Simulation summary

DFT (r2SCAN) gives a Zn atom (bonded to 4 O; 3.50 Å from the defect) at an O vacancy holding one H (charge +1; as H on metal; the missing O was bonded to 2 Ga and 1 Zn; nearest metals Zn at 1.9 Å, Ga at 2.1 Å, Ga at 2.2 Å, Ga at 3.2 Å and Zn at 3.2 Å) in a-Ga-Zn-O (cation ratio Ga:Zn = 1:1) (remark: not checked against measurements; a learned potential made the glass; without the cell's charged background, about 0.2 eV higher per unit of positive charge; with the core hole its sign may differ) an initial-state Zn 1s binding-energy shift (relative to its element's mean in the defect-free film) of -0.04 eV and an initial-state Zn 1s binding-energy shift (relative to the same atom without the defect) of 0.14 eV.
DFT (r2SCAN) predicts that a Zn atom (bonded to 4 O; 3.08 Å from the defect) at an O vacancy (charge +2; the missing O was bonded to 3 Ga; nearest metals Ga at 1.7 Å, Ga at 1.9 Å, Zn at 3.1 Å, Zn at 3.3 Å and Ga at 3.4 Å) in amorphous In-Ga-Zn oxide (In:Ga:Zn = 1:3:2) (remark: not checked against measurements; a learned potential made the glass; includes a lasting rearrangement of the glass; without the cell's charged background, about 0.2 eV higher per unit of positive charge; with the core hole its sign may differ) has an initial-state Zn 1s binding-energy shift (relative to its element's mean in the defect-free film) of 0.03 eV and an initial-state Zn 1s binding-energy shift (relative to the same atom without the defect) of 0.22 eV.
DFT (r2SCAN) predicts that a Zn atom (bonded to 5 O; 2.49 Å from the defect) at interstitial H (charge -1; as a hydroxyl; nearest metals In at 2.4 Å, Zn at 2.5 Å, In at 2.6 Å, Zn at 2.6 Å and Ga at 3.5 Å) in amorphous In-Ga-Zn oxide (In:Ga:Zn = 1:1:4) (remark: not checked against measurements; a learned potential made the glass; it may ionize in a larger cell; metals trap two of the electrons, and in HSE06 such forms are almost never as stable as charge +1; without the cell's charged background, about 0.2 eV higher per unit of positive charge; with the core hole its sign may differ) has an initial-state Zn 1s binding-energy shift (relative to its element's mean in the defect-free film) of -0.46 eV and an initial-state Zn 1s binding-energy shift (relative to the same atom without the defect) of -0.13 eV.
DFT (r2SCAN) gives a Zn atom (bonded to 4 O; 2.39 Å from the defect) at interstitial H (charge -1; as a hydroxyl; nearest metals Zn at 2.3 Å, Zn at 2.4 Å, Zn at 2.4 Å, Zn at 2.5 Å and In at 2.8 Å) in a-In-Zn-O (cation ratio In:Zn = 1:5) (remark: not checked against measurements; a learned potential made the glass; it may ionize in a larger cell; metals trap two of the electrons, and in HSE06 such forms are almost never as stable as charge +1; without the cell's charged background, about 0.2 eV higher per unit of positive charge; with the core hole its sign may differ) an initial-state Zn 1s binding-energy shift (relative to its element's mean in the defect-free film) of 0.08 eV and an initial-state Zn 1s binding-energy shift (relative to the same atom without the defect) of -0.24 eV.
DFT (r2SCAN) gives a Zn atom (neighbours O at 1.88, 1.88 and 1.89 Å; nearest metal Zn at 3.07 Å; 2.21 Å from the defect) at an O vacancy (charge +2; the missing O was bonded to 2 In and 2 Zn; nearest metals Zn at 2.2 Å, In at 2.3 Å, In at 2.4 Å, Zn at 2.5 Å and Zn at 3.4 Å) in amorphous InGaZnO4 (remark: not checked against measurements; a learned potential made the glass; without the cell's charged background, about 0.2 eV higher per unit of positive charge; with the core hole its sign may differ) an initial-state Zn 1s binding-energy shift (relative to its element's mean in the defect-free film) of 0.76 eV and an initial-state Zn 1s binding-energy shift (relative to the same atom without the defect) of 1.12 eV.
DFT (r2SCAN) gives a Zn atom (bonded to 4 O; 3.78 Å from the defect) at interstitial H (charge +1; as a hydroxyl; nearest metals Zn at 2.4 Å, Zn at 2.5 Å, In at 2.5 Å, Zn at 2.5 Å and Ga at 2.6 Å) in amorphous In-Ga-Zn oxide (In:Ga:Zn = 5:1:6) (remark: not checked against measurements; a learned potential made the glass; without the cell's charged background, about 0.2 eV higher per unit of positive charge; with the core hole its sign may differ) an initial-state Zn 1s binding-energy shift (relative to its element's mean in the defect-free film) of 0.28 eV and an initial-state Zn 1s binding-energy shift (relative to the same atom without the defect) of 0.05 eV.
DFT (r2SCAN) gives a Zn atom (bonded to 5 O; 3.87 Å from the defect) at an O vacancy (charge 0; the missing O was bonded to 1 In and 3 Zn; nearest metals In at 1.7 Å, Zn at 1.7 Å, Zn at 1.7 Å, Zn at 2.6 Å and Zn at 3.3 Å) in a-In-Zn-O (cation ratio In:Zn = 1:1) (remark: not checked against measurements; a learned potential made the glass; with the core hole its sign may differ) an initial-state Zn 1s binding-energy shift (relative to its element's mean in the defect-free film) of -0.34 eV and an initial-state Zn 1s binding-energy shift (relative to the same atom without the defect) of 0.03 eV.
DFT (r2SCAN) gives a Zn atom (bonded to 4 O; 2.55 Å from the defect) at interstitial H (charge -1; as a hydroxyl; nearest metals Zn at 2.6 Å, Zn at 2.6 Å, Zn at 2.6 Å, Zn at 2.7 Å and Zn at 2.7 Å) in a-Ga-Zn-O (cation ratio Ga:Zn = 2:1) (remark: not checked against measurements; a learned potential made the glass; metals trap two of the electrons, and in HSE06 such forms are almost never as stable as charge +1; includes a lasting rearrangement of the glass; without the cell's charged background, about 0.2 eV higher per unit of positive charge; with the core hole its sign may differ) an initial-state Zn 1s binding-energy shift (relative to its element's mean in the defect-free film) of -0.15 eV and an initial-state Zn 1s binding-energy shift (relative to the same atom without the defect) of 0.10 eV.
DFT (r2SCAN) predicts that a Zn atom (bonded to 4 O; to 5 O without the defect; 3.38 Å from the defect) at interstitial H (charge -1; as H on metal; nearest metals In at 1.8 Å, In at 2.0 Å, Ga at 2.8 Å, Zn at 3.3 Å and Zn at 3.4 Å) in amorphous InGaZnO_x (In/Ga/Zn molar ratio 4/2/3) (remark: not checked against measurements; a learned potential made the glass; usually not the lowest form at this charge; includes a lasting rearrangement of the glass; without the cell's charged background, about 0.2 eV higher per unit of positive charge; with the core hole its sign may differ) has an initial-state Zn 1s binding-energy shift (relative to its element's mean in the defect-free film) of 0.03 eV and an initial-state Zn 1s binding-energy shift (relative to the same atom without the defect) of 0.17 eV.
DFT (r2SCAN) gives a Zn atom (bonded to 4 O; 3.93 Å from the defect) (the higher in shift of 2 such) at an O vacancy holding one H (charge +1; as H on metal; the missing O was bonded to 1 In and 3 Zn; nearest metals Zn at 1.9 Å, Zn at 1.9 Å, Zn at 2.5 Å, In at 2.7 Å and In at 3.3 Å) in a-In-Zn-O (cation ratio In:Zn = 1:3) (remark: not checked against measurements; a learned potential made the glass; the structure isn't a minimum in HSE06; without the cell's charged background, about 0.2 eV higher per unit of positive charge; with the core hole its sign may differ) an initial-state Zn 1s binding-energy shift (relative to its element's mean in the defect-free film) of 0.22 eV and an initial-state Zn 1s binding-energy shift (relative to the same atom without the defect) of 0.05 eV.
DFT (r2SCAN) predicts that a Zn atom (bonded to 4 O; to 5 O without the defect; 3.45 Å from the defect) at interstitial H (charge -1; as a hydroxyl; nearest metals In at 2.5 Å, Zn at 2.6 Å, Ga at 2.6 Å, In at 2.6 Å and In at 3.0 Å) in amorphous InGaZnO_x (In/Ga/Zn molar ratio 2/1/1) (remark: not checked against measurements; a learned potential made the glass; it may ionize in a larger cell; metals trap two of the electrons, and in HSE06 such forms are almost never as stable as charge +1; includes a lasting rearrangement of the glass; without the cell's charged background, about 0.2 eV higher per unit of positive charge; with the core hole its sign may differ) has an initial-state Zn 1s binding-energy shift (relative to its element's mean in the defect-free film) of -0.06 eV and an initial-state Zn 1s binding-energy shift (relative to the same atom without the defect) of -0.02 eV.
DFT (r2SCAN) predicts that a Zn atom (neighbours O at 1.80, 1.87 and 2.01 Å; nearest metal In at 2.81 Å; 2.45 Å from the defect) at an O vacancy (charge +2; the missing O was bonded to 3 In and 1 Zn; nearest metals In at 2.1 Å, In at 2.2 Å, Zn at 2.4 Å, In at 2.8 Å and Zn at 3.5 Å) in amorphous In-Ga-Zn oxide (In:Ga:Zn = 1:1:2) (remark: not checked against measurements; a learned potential made the glass; includes a lasting rearrangement of the glass; without the cell's charged background, about 0.2 eV higher per unit of positive charge; with the core hole its sign may differ) has an initial-state Zn 1s binding-energy shift (relative to its element's mean in the defect-free film) of 0.90 eV and an initial-state Zn 1s binding-energy shift (relative to the same atom without the defect) of 0.83 eV.
DFT (r2SCAN) gives a Zn atom (bonded to 4 O; 2.98 Å from the defect) at an O vacancy holding two H (charge +2; as one H on metal and a hydroxyl; the missing O was bonded to 4 In; nearest metals In at 2.1 Å, In at 2.2 Å, In at 2.7 Å, In at 3.1 Å and In at 3.5 Å) in a-In-Zn-O (cation ratio In:Zn = 2:1) (remark: not checked against measurements; a learned potential made the glass; without the cell's charged background, about 0.2 eV higher per unit of positive charge; with the core hole its sign may differ) an initial-state Zn 1s binding-energy shift (relative to its element's mean in the defect-free film) of 0.06 eV and an initial-state Zn 1s binding-energy shift (relative to the same atom without the defect) of 0.26 eV.
DFT (r2SCAN) predicts that a Zn atom (bonded to 4 O; 2.81 Å from the defect) at interstitial H (charge -1; as H on metal; nearest metals Zn at 1.7 Å, Ga at 1.7 Å, Zn at 2.8 Å, Zn at 2.9 Å and Ga at 3.1 Å) in amorphous InGaZnO_x (In/Ga/Zn molar ratio 5/1/3) (remark: not checked against measurements; a learned potential made the glass; usually not the lowest form at this charge; includes a lasting rearrangement of the glass; without the cell's charged background, about 0.2 eV higher per unit of positive charge; with the core hole its sign may differ) has an initial-state Zn 1s binding-energy shift (relative to its element's mean in the defect-free film) of 0.08 eV and an initial-state Zn 1s binding-energy shift (relative to the same atom without the defect) of 0.09 eV.
DFT (r2SCAN) gives a Zn atom (neighbours O at 1.89, 1.99, 2.02 and 2.06 Å; nearest metal Zn at 2.90 Å) in amorphous InGaZnO_x (In/Ga/Zn molar ratio 3/1/2) (defect-free, melt-quenched sample 1) (remark: not checked against measurements; a learned potential made the glass) an initial-state Zn 1s binding-energy shift (relative to its element's mean in the defect-free film) of 0.26 eV.
DFT (r2SCAN) gives a Zn atom (neighbours O at 2.06, 2.10, 2.12 and 2.41 Å; H at 1.55 Å; nearest metal In at 2.88 Å; 1.55 Å from the defect) at interstitial H (charge -1; as H on metal; nearest metals Zn at 1.5 Å, Ga at 2.1 Å, In at 3.3 Å, Zn at 3.4 Å and Ga at 3.5 Å) in amorphous InGaZnO_x (In/Ga/Zn molar ratio 1/2/1) (remark: not checked against measurements; a learned potential made the glass; usually not the lowest form at this charge; includes a lasting rearrangement of the glass; without the cell's charged background, about 0.2 eV higher per unit of positive charge; with the core hole its sign may differ) an initial-state Zn 1s binding-energy shift (relative to its element's mean in the defect-free film) of 0.47 eV and an initial-state Zn 1s binding-energy shift (relative to the same atom without the defect) of 0.31 eV.
DFT (r2SCAN) predicts that a Zn atom (bonded to 4 O; 3.98 Å from the defect) (the lower in shift of 2 such) at interstitial H (charge +1; as a hydroxyl; nearest metals Zn at 2.3 Å, In at 2.6 Å, In at 2.8 Å, In at 2.9 Å and Zn at 3.2 Å) in amorphous In-Zn oxide (In:Zn = 1:2) (remark: not checked against measurements; a learned potential made the glass; without the cell's charged background, about 0.2 eV higher per unit of positive charge; with the core hole its sign may differ) has an initial-state Zn 1s binding-energy shift (relative to its element's mean in the defect-free film) of 0.07 eV and an initial-state Zn 1s binding-energy shift (relative to the same atom without the defect) of 0.01 eV.
DFT (r2SCAN) gives a Zn atom (bonded to 4 O; 3.95 Å from the defect) at an O vacancy holding one H (charge -1; as H on metal; the missing O was bonded to 1 In, 1 Ga and 1 Zn; nearest metals Ga at 1.8 Å, Zn at 2.0 Å, In at 2.5 Å, Zn at 3.0 Å and Zn at 3.3 Å) in amorphous InGaZnO_x (In/Ga/Zn molar ratio 2/1/2) (remark: not checked against measurements; a learned potential made the glass; it may ionize in a larger cell; metals trap two of the electrons, and in HSE06 such forms are almost never as stable as charge +1; includes a lasting rearrangement of the glass; without the cell's charged background, about 0.2 eV higher per unit of positive charge; with the core hole its sign may differ) an initial-state Zn 1s binding-energy shift (relative to its element's mean in the defect-free film) of 0.10 eV and an initial-state Zn 1s binding-energy shift (relative to the same atom without the defect) of -0.01 eV.
DFT (r2SCAN) predicts that a Zn atom (neighbours O at 1.97, 2.04 and 2.12 Å; H at 1.58 Å; nearest metal Zn at 2.78 Å; 1.58 Å from the defect) at an O vacancy holding two H (charge 0; as two H on metals; the missing O was bonded to 1 Ga and 3 Zn; nearest metals Ga at 1.9 Å, Zn at 2.0 Å, Zn at 2.0 Å, Zn at 2.3 Å and Ga at 3.4 Å) in amorphous InGaZnO_x (In/Ga/Zn molar ratio 1/3/6) (remark: not checked against measurements; a learned potential made the glass; with the core hole its sign may differ) has an initial-state Zn 1s binding-energy shift (relative to its element's mean in the defect-free film) of 1.18 eV and an initial-state Zn 1s binding-energy shift (relative to the same atom without the defect) of 0.48 eV.
DFT (r2SCAN) predicts that a Zn atom (bonded to 3 O; to 4 O without the defect; 1.96 Å from the defect) at an O vacancy (charge 0; the missing O was bonded to 4 Zn; nearest metals Zn at 1.5 Å, Zn at 1.7 Å, Zn at 2.0 Å, Zn at 2.1 Å and Zn at 2.8 Å) in a-Ga-Zn-O (cation ratio Ga:Zn = 1:5) (remark: not checked against measurements; a learned potential made the glass; with the core hole its sign may differ) has an initial-state Zn 1s binding-energy shift (relative to its element's mean in the defect-free film) of 0.64 eV and an initial-state Zn 1s binding-energy shift (relative to the same atom without the defect) of 0.89 eV.
DFT (r2SCAN) gives a Zn atom (neighbours O at 1.93, 2.00 and 2.01 Å; H at 1.65 Å; nearest metal Zn at 2.66 Å; 1.65 Å from the defect) at an O vacancy holding one H (charge -1; as H on metal; the missing O was bonded to 2 Ga and 1 Zn; nearest metals Ga at 1.6 Å, Ga at 1.7 Å, Zn at 2.1 Å, Zn at 2.6 Å and Zn at 3.5 Å) in a-Ga-Zn-O (cation ratio Ga:Zn = 1:2) (remark: not checked against measurements; a learned potential made the glass; metals trap two of the electrons, and in HSE06 such forms are almost never as stable as charge +1; without the cell's charged background, about 0.2 eV higher per unit of positive charge; with the core hole its sign may differ) an initial-state Zn 1s binding-energy shift (relative to its element's mean in the defect-free film) of 0.11 eV and an initial-state Zn 1s binding-energy shift (relative to the same atom without the defect) of 0.06 eV.